Task: estimate the DD-RSH-CAM result for interstitial Li in ZrO2 (P42/nmc).
Answer: distance from the Li atom to its nearest neighbour, O (charge +1) 1.90 Å and distance from the Li atom to its nearest neighbour, O (charge 0) 1.93 Å

Q: What does hybrid DFT (HSE06) give for a lithium substitutional on titanium in rutile titanium dioxide (remark: this charge state isn't settled)?
A: The distance from the Li atom to its nearest neighbour, O (charge +1) is 1.85 Å, the displacement of the Li atom from the lattice site (charge +1) is 0.30 Å, the distance from the Li atom to its nearest neighbour, O (charge 0) is 1.84 Å, the displacement of the Li atom from the lattice site (charge 0) is 0.39 Å, the distance from the Li atom to its nearest neighbour, O (charge -3) is 2.08 Å and the displacement of the Li atom from the lattice site (charge -3) is 0.00 Å.

Task: estimate the DD-RSH-CAM result for a lithium interstitial in sinoite (disilicon dinitride oxide).
Answer: distance from the Li atom to its nearest neighbour, O (charge +1) 2.28 Å

Task: estimate the DD-RSH-CAM result for interstitial Li in HfZrO4 (P-1) (an ordered alloy) (remark: this charge state isn't settled).
Answer: distance from the Li atom to its nearest neighbour, O (charge -1) 1.82 Å